Crystal  Symmetry  System  Functional  Remark  Result
LaNiSiN  P4/nmm  (100) slab, 5.7 Å thick  r²SCAN+rVV10  -  DOS near E_F (about ±0.2 eV) 0.443 states/eV per atom
Sc3ZrN4  Cmmm  V_N^{0} (next to 4 Sc and 2 Zr), 32-atom host supercell, chemical potentials taken from the elemental phases  DFT-r2SCAN  -  E_f 4.5 eV
BaCaSnAsP  Cmc21  -  MACE-MPA-0 (machine-learned potential)  -  ΔE_f -0.8 eV per atom
CaZrAs2O8  C2/m  -  MACE-MPA-0 (machine-learned potential)  -  Voigt–Reuss–Hill shear modulus 35.86 GPa; Young's modulus E in the Hill approximation 89.15 GPa; highest zone-center phonon frequency of the computed cell 887.8 cm-1; VRH Poisson's ratio 0.243; longitudinal wave velocity of the polycrystalline aggregate 5.294 km s⁻¹; transverse acoustic velocity v_T in polycrystalline form 3.084 km s⁻¹
VWCr2  P4/mmm  neutral vanadium on the tungsten site, 32-atom supercell  r²SCAN+SOC  -  DOS near E_F (about ±0.4 eV) 0.633 states/eV per atom
V3AlC2  P6_3/mmc  Al_V^{0} (3-fold site), 48-atom host supercell, chemical potentials taken from the elemental phases  DFT-r2SCAN  -  E_f 1.7 eV
In8Te2Se3S3  Cm  sheet, 1 layer  MS1  doubtful  ionisation energy 5.5 eV
TiNbMoCo  Imm2  -  DFT (LDA)  -  DOS near E_F (about ±0.2 eV) 1.159 states/eV per atom; ⟨v_F⟩ 2.824 10⁵ m/s
Ge8SSe6Te  P1  Sn substituting for Ge (site 4 of 8), 1 in 24  DFT-PBEsol  -  length of lattice vector a 3.947 Å; b 7.022 Å; lattice parameter c 13.62 Å; avg. dopant–NN distance (6 neighbors) 2.945 Å; ΔV_atom/V_atom 0.936 %
LaPtAuAl2  P4/nmm  (100) slab, 6.6 Å thick  DFT-PBEsol  -  surface energy 1.3 J m⁻²
CaPdGa2Ge  I4mm  Ca_Pd^{0}, 25-atom supercell  DFT-r2SCAN  -  mean radial shift ⟨Δr⟩ of the defect's first neighbours (negative if inward) 0.204 Å; maximum host-atom displacement 0.398 Å
Mg2Si  P4/nmm  (100) slab, 8.3 Å thick  mBEEF  -  DOS near E_F (about ±0.2 eV) 0.134 states/eV per atom
MgPtCuIn  F-43m  -  DFT-PBEsol  -  DOS near E_F (about ±0.4 eV) 0.312 states/eV per atom
Ba3InS4Cl  I4/mcm  neutral S vacancy, 36-atom cell  DFT-r2SCAN  -  computed largest gap near E_F 2.466 eV; computed energy gap between occupied and unoccupied states 2.466 eV
Cs3RbOBr2  Immm  -  DFT-HSE06  -  mixing energy relative to Rb4OBr2 and Cs4OBr2 in the I4/mmm structure -10.24 meV atom⁻¹
RuCoNi  I4mm  Zn_Ni, 1 in every 9 substituted  DFT-PBEsol  -  DOS near E_F (about ±0.4 eV) 1.425 states/eV per atom; spin polarization around the Fermi energy -7.80 %; total magnetic moment per cell 9.931 μB; largest local spin magnetic moment μ_spin 0.841 μB
A15 Ta3Au  -  Cr_Au, 1 in every 8 substituted  DFT-PBEsol  -  DOS near E_F (about ±0.4 eV) 1.002 states/eV per atom
CaMg2Cu2  I4/mmm  -  r²SCAN+D3(BJ)-ATM  -  DOS near E_F (about ±0.2 eV) 0.448 states/eV per atom
RbSb  P212121  (100) surface, 10.8 Å film  vdW-DF-cx  doubtful: it includes the strain energy of another functional's geometry  surface energy 0.4 J m⁻²
KTlCu2Cl4  I222  -  DFT-r2SCAN  -  length of lattice vector a 7.448 Å; b 7.453 Å; lattice parameter c 7.634 Å; mass density 4.015 g/cc; average nearest-neighbor distance 2.385 Å; closest atom–atom distance 2.124 Å
cubic perovskite SrTiO3  -  Gd_Sr, 1 in every 8 substituted  DFT-PBEsol  doubtful  total magnetic moment per cell 6.815 μB; largest local spin magnetic moment μ_spin 6.826 μB
Pt3Ge2Si2  P-1  Sb_Ge, 1 in every 10 substituted  mBEEF  doubtful: it includes the strain energy of another functional's geometry  ΔE_sub 0.4 eV
Y3AlN  Cmcm  (110) slab, 10.2 Å thick  DFT-PBEsol  -  surface energy 1.2 J m⁻²
NbPt2  Immm  (110) slab, 11.4 Å thick  HISS  -  DOS near E_F (about ±0.2 eV) 0.482 states/eV per atom